Computed values

Within DFT (PBEsol), WMoGeSi3 in Cm is found to have a density of states within about 0.2 eV of the Fermi level of 0.110 states/eV per atom.
ordered Ge0.1Si0.9 in Imm2 (sheared by +4.5% between the [100] and [001] axes) was studied in PET-OMAD-S (machine-learned potential), where its energy relative to the unstrained cell equals 8.056 meV/atom and its shear stress equals 2.761 GPa.
Within RPBE, InNaO in P4/mmm is found to have a density of states within about 0.2 eV of the Fermi level of 0.227 states/eV per atom and a mean Fermi velocity of 5.642 10⁵ m/s.
Within r2SCAN meta-GGA, BaSnO2S in P4/mmm (at 2.5 GPa) is found to have a density of states at the Fermi level of 0.051 states/eV per atom.